We ran r2SCAN meta-GGA on LaYAl2O6 in Imm2 and found that its formation energy is -3.60 eV per atom.
We ran r2SCAN meta-GGA on NbGaB in Cmcm and found that its formation energy is -0.48 eV per atom.
We ran r2SCAN meta-GGA on delafossite YCuO2 in R-3m and found that its formation energy is -2.60 eV per atom.
When PbMnSbO6 in P312 is calculated with r2SCAN+U, the formation energy is -1.57 eV per atom.
We ran r2SCAN meta-GGA on HfTa2BeB5 in C2 and found that its formation energy is -0.83 eV per atom.
We ran r2SCAN meta-GGA on BaThPt2 in Pmmn and found that its formation energy is -1.10 eV per atom.
We ran r2SCAN meta-GGA on gamma-bismuth triborate and found that its formation energy is -2.30 eV per atom.
We ran vdW-DF-cx on Na2PdCl6 (sodium hexachloropalladate(IV)) in P-31m and found that its formation energy is -1.18 eV per atom.